Ru(0001) with 1.0 Br per nm² on its terrace, etch step *Ru + *Br → RuBr(g) (the Ru is an adatom, and takes Br from the terrace), 1.01 nm² cell
functional: RPBE//r²SCAN+rVV10
remark: not checked against measurements; the open-shell product is less sure
ΔE_rxn (to separated products): 4.54 eV
desorption energy of the gaseous product from its lowest adsorbed form found: 4.70 eV

O* + HCl* → Cl* + OH* on Mo(110)
functional: rev-vdW-DF2
remark: not checked against measurements
ΔE of reaction with adsorbates at infinite separation: -1.37 eV

SiH₂I* → SiH₂* + I* on the Si-terminated tetragonal MoSi₂(112) surface
functional: optB88-vdW//rev-vdW-DF2
remark: not checked against measurements
ΔE of reaction with adsorbates at infinite separation: -0.42 eV

conversion of adsorbed CH₃CCH and adsorbed oxygen into adsorbed CH₂CCH and adsorbed OH on W(110)
functional: optB88-vdW//rev-vdW-DF2
remark: not checked against measurements
ΔE of reaction with adsorbates at infinite separation: 1.42 eV

amorphous SiO2 with 4.1 OH per nm², reaction O-[C2H6ClSi]* + Hf(NMe2)4 → O-Hf(NMe2)3* + [C2H6ClSi]NMe2 (Hf(NMe2)4 = tetrakis(dimethylamido)hafnium) at a full inhibitor layer of dichlorodimethylsilane (bound by SiMe2Cl2 + H* → SiC2H6Cl* + HCl; 2.8 per nm²), 1.45 nm² cell
functional: r²SCAN+rVV10
remark: not checked against measurements; one patch of a glass that a learned potential made; the slab has a lower form
reaction energy to the adsorbed products, relative to the separated reactants: 0.39 eV
reaction energy to the fully separated products, referenced to the separated reactants: -0.54 eV

reaction Rh(C2H4)2(acac)* + H* → Rh(C2H4)2* + Hacac* on Rh(111), Hacac: acetylacetone (enol), acac: acetylacetonate
functional: rev-vdW-DF2
remark: this method puts whole depositions too far uphill
ΔE of reaction with adsorbates at infinite separation: 0.11 eV

bare Cu(111) slab, reaction AlMe3 → C3H8Al* + H* (by C-H scission; AlMe3 = trimethylaluminium), slab cell with a surface area of 0.88 nm²
functional: optB88-vdW//r²SCAN+rVV10
remark: not checked against measurements
reaction energy to the adsorbed products, relative to the separated reactants: -0.37 eV

reaction acac* + HI* → Hacac* + I* on Co(0001), Hacac: acetylacetone (enol), acac: acetylacetonate
functional: rev-vdW-DF2
remark: not checked against measurements
ΔE of reaction with adsorbates at infinite separation: -1.39 eV